Crystal; Symmetry; System; Theory; Remark; Result
Ag; Fm-3m; impurity-diffusion jump of one zirconium atom into a neighboring silver vacancy, 2.9 Å hop along (0, 0.5, 0.5) in fractional coordinates; r2SCAN; "not checked against measurements; may depend on the cell's size"; migration energy E_m 0.51 eV
isolated system of one neutral carbon atom and one neutral iodine atom; -; most stable electronic state found, E = 0 for the dissociated atoms; scalar-relativistic Hartree-Fock; not checked against measurements; "interatomic potential energy U(r) at r = 0.2 Å 6061.4 eV; interatomic potential energy U(r) at r = 0.25 Å 3768.4 eV; interatomic potential energy U(r) at r = 0.3 Å 2484.4 eV; interatomic potential energy U(r) at r = 0.35 Å 1730.9 eV; interatomic potential energy U(r) at r = 0.4 Å 1256.8 eV; interatomic potential energy U(r) at r = 0.45 Å 934.0 eV"
H/Si(001)-(2×1), H-covered everywhere but the reaction site; -; "reaction SiH2CH3* + H* → SiH2* + CH4(g) (elimination from an adsorbed fragment; the group's CH3 leaves with the other site's H) at neighbouring atoms of two dimers in one row (Si-SiH2CH3 and Si-H), 2.36 nm² supercell"; HSE06-D3(BJ)//r2SCAN+rVV10; "not checked against measurements; the path's product lies well above the lowest"; reverse barrier height with respect to the products in their adsorbed state 0.43 eV
gas-phase oxidative addition of HCl to RhCl(CO) to form RhHCl2(CO); -; -; transition-state theory with Eckart tunneling on PW6B95-D3(BJ)//ωB97X-D3(BJ); "the same calculation in ωB97M-V missed its lab check on rates; needs a change of spin, so may be far slower; may be far slower at low pressure; a path in another spin may be far faster"; "log10 of the high-pressure-limit rate constant (cm³ molecule⁻¹ s⁻¹) for the triplet pathway at 100 °C -17.7; log10 of the high-pressure-limit rate constant (cm³ molecule⁻¹ s⁻¹) for the triplet pathway at 200 °C -16.4; log10 of the high-pressure-limit rate constant (cm³ molecule⁻¹ s⁻¹) for the triplet pathway at 300 °C -15.5; log10 of the high-pressure-limit rate constant (cm³ molecule⁻¹ s⁻¹) for the triplet pathway at 400 °C -14.9"
wurtzite ZnO; -; N_{O}–N_{O} center, charge -1, spin 1/2, about Cs symmetry, nucleus: Zn with 1 N at 1.93 Å and 3 O at 2.00 to 2.01 Å, 1.93 Å from the atom with the most spin, mean of 2 alike; r2SCAN on HSE06 geometries; -; "C_Q(⁶⁷Zn) -19.6 MHz; site spin magnetisation (Voronoi-cell integration) 0.007 electrons"
2H-WSe2; P6_3/mmc; point defect Zn_{W}; r2SCAN+rVV10 with HSE06 band edges; -; "ε(0/−) − E_v 0.38 eV; E_c − ε(0/−) 1.12 eV; ε(−/2−) − E_v 1.11 eV; E_c − ε(−/2−) 0.39 eV"
α-cristobalite SiO2(101) with 4.9 NH2 per nm²; -; etch step (*O)3Si(NH2) + HF(g) + NH3(g) → (*O)2SiF(NH2) + *OH + NH3(g) (HF breaking the Si-O back bond, with NH3 as the proton's relay), 1.63 nm² cell; rev-vdW-DF2//r2SCAN+rVV10; "not checked against measurements; a better way to the gas may need less; the surface is metastable, as it has a lower form"; desorption energy of the gas-phase product 0.37 eV
amorphous HfO2 with a surface OH concentration of 6.7 per nm²; -; reaction O-H* + MoO2Cl2 → O-MoO2Cl* + HCl (first ligand exchange), 1.19 nm² supercell; ωB97M-V//r2SCAN+rVV10; "not checked against measurements; one patch of a glass that a learned potential made"; "E_ads before reaction (negative = bound) -1.87 eV; ΔE_rxn from the separated reactants to the separated products, at the most favourable site found -1.21 eV"
interstitial H in the subsurface of Ni/Si-terminated NiSi(111); -; axes b < a < c, 1.3 H atoms/nm², most stable site up to 2.15 Å deep; r2SCAN+rVV10 on rescaled rev-vdW-DF2 geometries; the same calculation in rev-vdW-DF2 missed its lab check on pure metals; "incorporation energy of H with μ_H = ½ E(H2) (gas-phase molecule, negative if exothermic) 0.66 eV; energy relative to adsorbed H 1.43 eV"
amorphous 2:1:2 indium-gallium-zinc oxide; -; "In atom (neighbours O at 2.09, 2.17, 2.18, 2.21, 2.34 and 2.54 Å; nearest metal Zn at 3.07 Å; 3.59 Å from the defect) at an O vacancy (charge +2; the missing O was bonded to 2 In and 2 Zn; nearest metals In at 2.4 Å, Zn at 2.7 Å, In at 2.8 Å, Zn at 3.2 Å and In at 3.6 Å)"; HSE06 ΔSCF on r2SCAN geometries; "not checked against measurements; a learned potential made the glass; includes a lasting rearrangement of the glass; without the cell's charged background, about 0.2 eV higher per unit of positive charge"; In 3d core-level binding energy shift relative to the In average in the defect-free film 0.32 eV
Zr adatom on Al-terminated D023 Al3Zr(103); -; unreconstructed, termination with the lowest surface energy; PBEsol; "not checked against measurements; its lowest form is Zr on Al's site plus Al adatom; a lower form of the defect may exist; uses lower magnetic states in which it wasn't relaxed; this ideal face wouldn't be stable in equilibrium"; effective formation energy E_f,eff at T = 300 °C, referenced to the stoichiometric bulk 1.03 eV
amorphous 1:4:1 indium-gallium-zinc oxide; -; "O atom (bonded to 2 In, 1 Ga and 1 Zn; 3.56 Å from the defect) at an O vacancy (charge 0; the missing O was bonded to 1 In and 2 Ga; nearest metals Ga at 1.3 Å, Ga at 1.6 Å, In at 2.2 Å, In at 3.4 Å and Ga at 3.4 Å)"; r2SCAN; "such values missed their lab check; a learned potential made the glass"; "¹⁷O quadrupolar coupling constant C_Q -3.16 MHz; η (EFG) 0.85"
fluorinated monoclinic ZrO2(-111), with 18.0 F per nm²; -; reaction Zr* + 4 F* + 4 Ga(NMe2)3(g) → Zr vacancy + Zr(NMe2)4(g) + 4 GaF(NMe2)2(g) at a top Zr atom (originally bonded to already come out onto the surface, 6.4 Å from its site, and has 6 F), in a rebuilt form of the surface, 1.33 nm² cell; rev-vdW-DF2//r2SCAN+rVV10; "r2SCAN+rVV10 missed its lab check on which materials etch; the surface has many rebuilt forms, and lower ones may exist; the surface is metastable, as it has a lower form"; total reaction energy per atom removed 3.95 eV
N_O in amorphous In-Ga-Zn-O (In:Ga:Zn = 3:1:2); -; O site with Ga–O = 1.95 Å and In–O = 2.08, 2.19, 2.27 Å before defect formation; HISS; "a learned potential made the glass; not checked against measurements, and a related check on crystals missed; a single hole may be bound too weakly; one site in one model"; "E_c − ε(+/0) 0.58 eV; E_c − ε(0/−) 1.33 eV; ε(+/0) − E_v 2.60 eV; ε(0/−) − E_v 1.85 eV"
monoclinic (P21/c) Hf0.5Zr0.5O2 with Al on 6.25% of the cation sites, Ge on 3.12% of the cation sites and compensating vacancies on 1.56% of the O sites; -; stress-free, one quasi-random Zr15Hf14Al2GeO63 cell; HSE06; not checked against measurements; mean electronic dielectric constant 4.29
molecular O2 trapped interstitially in an amorphous In/Ga/Zn oxide, In:Ga:Zn = 1:3:2; -; site bordering a void, geometry at charge 0: spin-triplet O2, both O atoms without metal bonds; HSE06; "a learned potential made the glass; not checked against measurements, and a related check on crystals missed; one site in one model"; U_eff -0.05 eV
dissociation of adsorbed BHF into adsorbed BH and F on Mo(110); -; -; rev-vdW-DF2; -; "breaking B-F bond distance at the TS 1.89 Å; magnitude of the TS imaginary frequency with the slab atoms held fixed 292 cm⁻¹; q_Bader(ads) at the TS -0.93 e; zero-point vibrational energy correction to the forward reaction barrier -0.04 eV"
ZnS; P63mc; slip by [0001] on (10-10), between atomic planes 2.20 Å apart; HSE06 on r2SCAN geometries; "not checked against measurements; a relaxation didn't converge; the crystal came apart on this path, so it's no barrier to slip"; unstable SFE with out-of-plane relaxation only 1315 mJ/m²
amorphous InGaZnO4 (cooled at 3 K/ps); -; Ga atom (bonded to 4 O at 1.79 to 1.89 Å), defect-free, quenched sample 3; r2SCAN; "such values missed their lab check; a learned potential made the glass"; "⁷¹Ga quadrupolar coupling constant C_Q -21.0 MHz; η (EFG) 0.52"
monoclinic (P21/c) HfO2 with La on 12.5% of the cation sites and compensating vacancies on 3.12% of the O sites, with the dopants clustered on neighbouring sites; -; stress-free, Hf28La4O62 cell; r2SCAN+rVV10; -; "monoclinic angle β 97.3 deg; cell volume per cation 35.62 Å³"
gas-phase dissociative electron attachment e⁻ + SnMe3(SMe) → SnMe2(SMe)⁻ + CH3; -; -; r2SCAN-D4//ωB97X-D3(BJ); not checked against measurements; minimum energy thermochemically required for the reaction at 0 K 0.63 eV
gas-phase reaction PtHMe(cod) → Pt(cod) + CH4; -; cod: 1,5-cyclooctadiene; transition-state theory on ωB97M(2)//PBE0-D3(BJ); "not checked against measurements; the saddle lies below the separated products"; "log10 of the high-pressure-limit unimolecular rate constant k∞ in s⁻¹ at 200 °C -2.0; log10 of the high-pressure-limit unimolecular rate constant k∞ in s⁻¹ at 300 °C 1.3; log10 of the high-pressure-limit unimolecular rate constant k∞ in s⁻¹ at 400 °C 3.7"
ZrIr; Cmcm; DFT-r2SCAN optimised structure, a_0 < c_0 < b_0; HSE06; -; "ρλ along the a axis at constant λ 9.91 ×10⁻¹⁶ Ω m²; ρ₀λ product along b (constant mean free path approximation) 59.6 ×10⁻¹⁶ Ω m²; ρλ along the c axis at constant λ 22.3 ×10⁻¹⁶ Ω m²; resistivity times electron mean free path (same λ for all states, from the directional mean of the conductivity) 18.5 ×10⁻¹⁶ Ω m²"
layered hexagonal (held flat) AlN with Sc on 25% of the cation sites; -; clamped to the wurtzite phase's (0001) plane at -2% biaxial strain, one quasi-random Al36Sc12N48 cell; r2SCAN+rVV10; not checked against measurements; "lattice constant a 3.156 Å; lattice parameter c 4.569 Å"
hexafluoroacetylacetone (enol) adsorbed on bare monoclinic ZrO2(-111); -; coverage 0.75 per nm², reacted: split into C5HO2F6 (on Zr) and H (on O), 1 O-H bond opened; r2SCAN+rVV10; "not checked against measurements; other products may be lower"; E_ads for reactive adsorption from the gas phase (negative if exothermic) -2.81 eV
(101) Al3Ta surface; I4/mmm; outer planes as cut: Ta/Al/Al/Al at depths of 0.0/0.9/1.8/2.6 Å, axes: 3.8 × 3.8 × 8.6 Å; rev-vdW-DF2; not checked against measurements; "surface energy γ (at mid-range chemical potentials) 3.59 J/m²; surface energy γ (Al-poor limit) 3.35 J/m²; surface energy γ (Al-rich limit) 3.83 J/m²"
the reaction HCN* → CH* + N* on Si-terminated HfSi(210) (axes b < c < a); -; -; harmonic transition-state theory on rev-vdW-DF2; this method missed its lab check on barriers; "log10 of the forward rate coefficient in s⁻¹ at 200 °C 5.2; log10 of the forward rate coefficient in s⁻¹ at 300 °C 6.6; log10 of the forward rate coefficient in s⁻¹ at 400 °C 7.6; log10 of the reverse rate constant in s⁻¹ at 300 °C, per site at unit coverages -1.4; log₁₀ of the surface reaction probability per collision from the gas phase at 300 °C 0.0"
gas-phase dissociative ionization e⁻ + GaMe2(O2CH) → GaMe2⁺ + O2CH + 2 e⁻; -; -; PBE0-D3(BJ)//ωB97X-D3(BJ); not checked against measurements; minimum energy thermochemically required for the reaction at 0 K 10.78 eV
gaseous Ti(allyl)Cl3⁻; -; doublet, anion of: (allyl)trichlorotitanium; ωB97X-D3(BJ); -; "lowest Hirshfeld spin population on a single Cl atom 0.02; highest Hirshfeld-partitioned spin population at a single Cl center 0.04"
gas-phase ion-pair formation e⁻ + dmp → (CH3)2NCH2CHCH2⁺ + H⁻ + e⁻; -; parent molecule: 3-dimethylaminopropyl radical; B2GP-PLYP-D3(BJ)//ωB97X-D3(BJ); not checked against measurements; minimum energy thermochemically required for the reaction at 0 K 8.49 eV
amorphous 4:2:3 indium-gallium-zinc oxide; -; "In atom (bonded to 5 O; 3.75 Å from the defect) at an O vacancy holding one H (charge -1; as H on metal; the missing O was bonded to 3 In; nearest metals In at 1.4 Å, In at 2.1 Å, In at 2.3 Å, Zn at 2.9 Å and Zn at 3.3 Å)"; HSE06 on r2SCAN geometries; "such values missed their lab check, which had only other elements; a learned potential made the glass; it may ionize in a larger cell; metals trap two of the electrons, and in HSE06 such forms are almost never as stable as charge +1"; ¹¹⁵In nuclear quadrupole coupling constant (C_Q) -227 MHz
native oxide of molybdenum, modeled as amorphous MoO3 with 4.1 OH per nm²; -; reaction O-H* + MoOF4 → O-MoF4(OH)*, at a gas pressure of 10 Pa, in a 1.46 nm² simulation cell; transition-state theory on optB88-vdW//r2SCAN+rVV10; "r2SCAN+rVV10 missed its lab check on sticking probabilities; an upper limit; from a constrained structure, not a true saddle; one patch of a glass that a learned potential made; with estimated vibrations"; decadic logarithm of the rate coefficient in s⁻¹ for reaction out of the adsorbed state at 250 °C 4.3